First-principles data

Calculations on Hf2NbFe (Cmcm) with DFT (r2SCAN) yield a V/N of 18.3 Å³/atom.